DFT results

According to r2SCAN, Ca2Pd4GeP3 (P-4m2) has a Pd 4d orbital occupancy per atom of 9.3, a centroid of the occupied Pd 4d PDOS (EF = 0) of -3.78 eV, a Ge 4s orbital occupancy per atom of 1.6, a centroid of the occupied Ge 4s PDOS (EF = 0) of -8.43 eV, a Ge 4p orbital occupancy per atom of 2.8 and a centroid of the occupied Ge 4p PDOS (EF = 0) of -3.63 eV.
According to r2SCAN, YbFe6Ga6 (Immm) has a Ga 4s orbital occupancy per atom of 1.1, a centroid of the occupied Ga 4s PDOS (EF = 0) of -6.57 eV, a Ga 4p orbital occupancy per atom of 2.3 and a centroid of the occupied Ga 4p PDOS (EF = 0) of -3.46 eV.
At the r2SCAN+rVV10 level, Ca2LaMgN (P4/mmm) shows a La 5d orbital occupancy per atom of 2.4, a centroid of the occupied La 5d PDOS (EF = 0) of -1.60 eV, a La 4f orbital occupancy per atom of 0.2, a centroid of the occupied La 4f PDOS (EF = 0) of -1.56 eV, a N 2p orbital occupancy per atom of 4.4 and a centroid of the occupied N 2p PDOS (EF = 0) of -2.51 eV.
At the r2SCAN level, SrLaNi2Ge4 (Amm2) shows a La 5d orbital occupancy per atom of 2.2, a centroid of the occupied La 5d PDOS (EF = 0) of -2.69 eV, a La 4f orbital occupancy per atom of 0.2, a centroid of the occupied La 4f PDOS (EF = 0) of -1.78 eV, a Ni 3d orbital occupancy per atom of 8.9 and a centroid of the occupied Ni 3d PDOS (EF = 0) of -2.07 eV.
At the r2SCAN level, Hf4AlSi4 (C2/m) shows a Hf 5d orbital occupancy per atom of 3.3, a centroid of the occupied Hf 5d PDOS (EF = 0) of -2.89 eV, an Al 3p orbital occupancy per atom of 2.2, a centroid of the occupied Al 3p PDOS (EF = 0) of -4.96 eV, a Si 3p orbital occupancy per atom of 2.9 and a centroid of the occupied Si 3p PDOS (EF = 0) of -4.37 eV.
At the r2SCAN+rVV10 level, technetium(IV) iodide (TcI4) (P2/c) shows a Tc 4d orbital occupancy per atom of 5.7, a centre of gravity of the occupied Tc 4d states with respect to the top of the valence band of -2.76 eV, an I 5p orbital occupancy per atom of 5.1 and a centre of gravity of the occupied I 5p states with respect to the top of the valence band of -2.10 eV.
According to r2SCAN+U+rVV10, CsFeH3CP2O10 (P21/c) has a C 2p orbital occupancy per atom of 1.8, a centre of gravity of the occupied C 2p states with respect to the top of the valence band of -6.28 eV, a P 3p orbital occupancy per atom of 1.1, a centre of gravity of the occupied P 3p states with respect to the top of the valence band of -5.37 eV, an O 2p orbital occupancy per atom of 5.0 and a centre of gravity of the occupied O 2p states with respect to the top of the valence band of -3.15 eV.
According to r2SCAN, CaRh5As2 (Immm) has a Rh 4d orbital occupancy per atom of 8.3, a centroid of the occupied Rh 4d PDOS (EF = 0) of -2.44 eV, an As 4s orbital occupancy per atom of 1.6, a centroid of the occupied As 4s PDOS (EF = 0) of -12.38 eV, an As 4p orbital occupancy per atom of 3.4 and a centroid of the occupied As 4p PDOS (EF = 0) of -4.99 eV.
At the r2SCAN level, LaCuZn3 (P63/mmc) shows a Zn 3d orbital occupancy per atom of 10 and a centroid of the occupied Zn 3d PDOS (EF = 0) of -7.32 eV.
According to r2SCAN+rVV10, C5H7ClNO4PZn (P21/c) has a Cl 3p orbital occupancy per atom of 5.7 and a centre of gravity of the occupied Cl 3p states with respect to the top of the valence band of -0.56 eV.
According to r2SCAN, TaNi5Pt6 (Cmmm) has a Ta 5d orbital occupancy per atom of 3.9, a centroid of the occupied Ta 5d PDOS (EF = 0) of -4.01 eV, a Ni 3d orbital occupancy per atom of 8.8, a centroid of the occupied Ni 3d PDOS (EF = 0) of -1.94 eV, a Pt 5d orbital occupancy per atom of 9.0 and a centroid of the occupied Pt 5d PDOS (EF = 0) of -3.95 eV.
At the r2SCAN level, Li3InN2 (Ia-3) shows an In 5s orbital occupancy per atom of 0.8, a centre of gravity of the occupied In 5s states with respect to the top of the valence band of -6.11 eV, an In 5p orbital occupancy per atom of 1.3, a centre of gravity of the occupied In 5p states with respect to the top of the valence band of -3.73 eV, a N 2p orbital occupancy per atom of 4.6 and a centre of gravity of the occupied N 2p states with respect to the top of the valence band of -1.68 eV.